Calculated properties

- Nb₃Se₄(213̄0) surface (space group P6₃/m): DFT-r2SCAN surface energy 0.75 J/m2
- Ag₂CuAsS₄ (space group I4̄2m): DFT-r2SCAN mean atomic volume 21.0 A^3/atom